Calculated properties

crystal  symmetry  theory  remark  result
CaLaMgAg  #216  DFT (r2SCAN)  -  real permittivity ε′ at 633 nm -3.0; Im(ε) at 633 nm 10
Dy(IO3)3  #14  DFT (r2SCAN)  4f levels left out  calculated E_g^dir 4.04 eV; calculated electronic band gap E_g with SOC included 3.93 eV; calculated E_g^dir (with SOC) 3.99 eV
Rb3SbSe4  #62  r2SCAN+SOC  -  SOC-corrected r2SCAN band gap 1.80 eV
K2Pb2TeSe2  #12  r2SCAN+rVV10  -  centroid of the occupied Te 5s PDOS (E_VBM = 0) -9.81 eV; Te 5p orbital occupancy per atom 4.9; centroid of the occupied Te 5p PDOS (E_VBM = 0) -1.05 eV; Se 4p orbital occupancy per atom 4.8; centroid of the occupied Se 4p PDOS (E_VBM = 0) -2.20 eV
K2BaCeSe4  P2/m  hybrid DFT (HSE06)  -  calculated E_gap 1.59 eV
YTaPt6  #123  DFT (r2SCAN)  -  Y 4d orbital occupancy per atom 2.2; band center ε_4d − E_F of occupied Y states -4.29 eV; Ta 5d orbital occupancy per atom 3.7; band center ε_5d − E_F of occupied Ta states -4.78 eV; Pt 5d orbital occupancy per atom 8.9; band center ε_5d − E_F of occupied Pt states -4.27 eV
La4Pd7Au  #2  DFT (r2SCAN)  -  calculated electronic band gap E_g with SOC included 0.00 eV
Fe2RuRh9  #123  DFT (r2SCAN)  -  Fe 3d orbital occupancy per atom 6.4; band center ε_3d − E_F of occupied Fe states -3.73 eV; Ru 4d orbital occupancy per atom 7.1; band center ε_4d − E_F of occupied Ru states -3.16 eV; Rh 4d orbital occupancy per atom 8.2; band center ε_4d − E_F of occupied Rh states -3.03 eV
InVSe2  #8  r2SCAN+rVV10  -  in-plane effective mass of holes 1.3 mₑ; m*_DOS,h 0.73 mₑ; N_v at 300 K 1.6e+19 per cm³; E(VB) − E(VB−1) in the spin channel of the valence-band maximum 0.23 eV; magnitude of the VBM offset between spin channels 0.26 eV
MnFeIr4Ga2  #123  DFT (r2SCAN)  -  E_f -0.45 eV atom⁻¹
Y2Fe2RhIr2B4  #69  DFT (r2SCAN)  -  electric field gradient V_zz at Y 7.68 ×10²¹ V/m²; EFG asymmetry (Y) 0.89; electric field gradient V_zz at Fe -7.89 ×10²¹ V/m²; EFG asymmetry (Fe) 0.37; electric field gradient V_zz at Rh 6.18 ×10²¹ V/m²; EFG asymmetry (Rh) 0.54
FeCo7  #123  DFT (r2SCAN)  -  reflectance trough wavelength 430 nm; reflectance at the dip minimum 53 %
C20H18B2N2O12  #2  r2SCAN+rVV10  -  O 2p orbital occupancy per atom 4.8; centroid of the occupied O 2p PDOS (E_VBM = 0) -2.97 eV; N 2p orbital occupancy per atom 3.5; centroid of the occupied N 2p PDOS (E_VBM = 0) -6.27 eV
Sc2Co3Ir  #194  DFT (r2SCAN)  -  DOS at E_F with SOC 0.52 per eV per atom; SOC-corrected cohesive energy 5.20 eV atom⁻¹
RbCuCl4  P21/c  r2SCAN+rVV10 shifted to the HSE06 gap  -  refractive index n for 589 nm light polarised at 4° to the c axis 2.47; RI at 589 nm (along b) 2.72; refractive index n for 589 nm light polarised nearly normal to the b–c plane 3.52
TlFePaO5  P-1  r2SCAN+U  -  ΔE_hull 165 meV/atom; density ρ 7.41 g/cm3; ΔE_f with SOC -2.314 eV atom⁻¹
Zr2Rh3Si4  #64  DFT (r2SCAN)  -  density ρ 7.44 g/cm3
NaV(NH3)O3  #173  DFT (r2SCAN)  -  average QTAIM atomic volume of Na 8.4 Å^3; average QTAIM atomic volume of V 8.0 Å^3; average QTAIM atomic volume of O 18.5 Å^3; average QTAIM atomic volume of N 15.9 Å^3; average QTAIM atomic volume of H 2.6 Å^3
Rb8AuI4Cl3  R-3m  r2SCAN+rVV10  -  cell volume per atom 42.1 Å^3/atom
HfIrPdGa  #119  DFT (r2SCAN)  -  first-neighbor distance r(Hf–Ir) 2.78 Å; first-neighbor distance r(Hf–Pd) 2.78 Å; first-neighbor distance r(Ir–Ga) 2.78 Å
BaPt2O4  I41/a  DFT (r2SCAN)  -  ε_2 at 0.5 eV excluding the intraband (Drude) term 65; ε_2 at 0.75 eV excluding the intraband (Drude) term 19; ε_2 at 1 eV excluding the intraband (Drude) term 9.0; ε_2 at 1.25 eV excluding the intraband (Drude) term 4.0; ε_2 at 1.5 eV excluding the intraband (Drude) term 1.7; ε_2 at 2 eV excluding the intraband (Drude) term 0.62
K3(B12H12)I  #166  DFT (r2SCAN)  -  electron effective mass m* 0.44 mₑ
YZr2Ni9  #123  DFT (r2SCAN)  -  calculated E_gap 0.00 eV
Zr4FeSi  #124  DFT (r2SCAN)  -  calculated E_gap 0.00 eV